DFT results

1. Ti diffusion along the symmetrical [1-10] tilt boundary (Σ = 3, (111) boundary plane) in face-centred cubic Al: RPBE (remark: the same calculation in r2SCAN missed its lab check) energy of the substitutional Ti above the most stable state of Ti there 0.00 eV, energy of the pair of substitutional Ti and a vacancy on Al sites above the most stable state of Ti there 0.51 eV